Calculations on gaseous MoCl5(py) (name: pentachloro(pyridine)molybdenum) with ωB97M-V//ωB97X-D3(BJ) yield a Mo 4d share of the extra electron's orbital in the relaxed anion of 65 %, a Cl 3p share of the extra electron's orbital in the relaxed anion of 31 % and a root-mean-square radius of the extra electron's orbital in the relaxed anion of 1.7 Å.